KCl2 (010) surface (C2/m), d_slab = 8.7 Å
functional: HSE06
conduction band minimum below the vacuum level: 3.24 eV